Computed values

With ωB97M-V/SMD//B3LYP-D4, we obtain for Si-Si bond cleavage in Si(OH)₃-SiH₃ (a cluster model of silicon) by NH₂O⁻ in aqueous solution (explicit solvation by 3 further H2O, 1 mol dm⁻³ etchant, by an associative mechanism) (remark: this method missed its lab check; B3LYP-D4 and ωB97M-V disagree, so the saddle may be misplaced) a ΔG‡ component at 25 °C from the electronic energy in vacuum of 38.6 kJ mol⁻¹, a ΔΔG‡_solv (continuum model, 25 °C) of 8.2 kJ mol⁻¹, a zero-point correction to the Gibbs free energy barrier at 25 °C of -6.9 kJ mol⁻¹, a finite-temperature enthalpy correction to the Gibbs free energy barrier (without ZPVE) at 25 °C of 1.7 kJ mol⁻¹ and a −TΔS‡ at 25 °C of -2.3 kJ mol⁻¹.